DFT results

Q: What does HSE06 give for monoclinic Ir-Pt compound Ir3Pt (C2/m)?
A: The DOS near E_F (about ±0.4 eV) is 0.812 states/eV per atom.